Computed values

monoclinic Sc2Y2La2O9 [Cm], titanium on the yttrium site (5-fold site), substitution level 1/4 by SOGGA => total spin magnetic moment of the cell 1 μB, largest local magnetic moment (spin contribution) 0.119 μB
(001)-oriented orthorhombic AlPd2 surface [Pnma], 11.7 Å thick by HSE03 => calculated band-gap energy 0.00 eV
Ti5Mo5Ge3Si3 [Cm], neutral Si vacancy (next to 1 Ge, 5 Mo and 3 Ti), 32-atom cell, from the pure elements by LDA (remark: doubtful: it includes the strain energy of another functional's geometry) => energy of formation 3.06 eV
ZrTa2C [Cmmm], (100) surface, 4.8 Å film by r2SCAN+rVV10 => DOS within ~0.2 eV of EF 0.874 states/eV per atom